{"compound": "rhombohedral InAlO3", "space_group": "R3c", "method": "DFT (PBE)", "remark": "without LO-TO splitting", "top zone-centre optical mode [cm⁻¹]": 661}